orthorhombic Ga13Nb5 (space group Cmmm)
functional: PBE
bulk modulus K: 124 GPa

Ba2Be2O(BO3)2 (space group P312)
functional: r²SCAN
bulk modulus K: 110 GPa

monoclinic Rb2VO6As (space group P21)
functional: r²SCAN
bulk modulus K: 18 GPa

cubic IrYTe (space group F-43m)
functional: r²SCAN
bulk modulus K: 115 GPa

elpasolite GaKCs2F6
functional: r2SCAN+rVV10
bulk modulus K: 45 GPa

orthorhombic Bi2MgSrRb2 (space group Pmc21)
functional: r2SCAN+rVV10
bulk modulus K: 22 GPa

TiVS2 (space group P-3m1), no spin
functional: r²SCAN
bulk modulus K: 156 GPa

triclinic Fe4B6O13 (space group P1)
functional: r2SCAN+U
bulk modulus K: 83 GPa